Computed values

* monoclinic BaPtH3 (space group C2/c): an optimally tuned hybrid with spin-orbit coupling computed bandgap 2.0 eV
* monoclinic LiAlSiS4 (space group Pc): HSE06 computed bandgap 4.5 eV
* Cs2CdBeAu2Te4 (space group C222): r2SCANh computed bandgap 2.7 eV
* Ca2CuWO6 (space group P-1): r2SCANh computed bandgap 2.8 eV
* orthorhombic HfSn2Se4 (space group Pbam): HSE06 computed bandgap 1.3 eV
* La2HgThO6 (space group R-3m): HSE06 computed bandgap 3.4 eV
* La2MgC4 (space group P4/mbm): r²SCAN computed bandgap 0.0 eV
* tetragonal AgCd2AlS4 (space group I-42m): evGW0 computed bandgap 2.9 eV
* cubic CdSe (space group Pa-3): HSE06 computed bandgap 0.9 eV; vs experimental value: CdSe (phase not stated): band gap = 1.82 eV (77 K)
* monoclinic CrRh3O6 (space group Pc): r²SCAN computed bandgap 1.3 eV
* PrEu2TaO6 (space group P21/c): HSE06 (remark: 4f levels left out) computed bandgap 2.2 eV
* monoclinic CsAmO4 (space group P21/c): HSE06 computed bandgap 1.2 eV
* triclinic Zn3Mn5O8 (space group P1): r2SCAN+U computed bandgap 0.9 eV
* Tm6SeO12 (space group R-3): HSE06 (remark: 4f levels left out) computed bandgap 4.2 eV
* Ca2SnGeTe4 (space group Pm): G0W0 with spin-orbit coupling computed bandgap 1.0 eV
* rhombohedral ordered Ga0.75Al1.25O3 (space group R3): HSE06 computed bandgap 6.4 eV